DFT results

According to MACE-MPA-0 (machine-learned potential), the scandium gallium nitride Sc$_6$Ga$_2$N (Fm$\bar{3}$m) has a Hill-averaged shear modulus G$_H$ of 53.60 GPa, a VRH Young's modulus of 130.8 GPa, a c$_{11}$ of 126.8 GPa, a c$_{12}$ of 53.37 GPa, a c$_{44}$ of 69.09 GPa and a ν$_{VRH}$ of 0.220.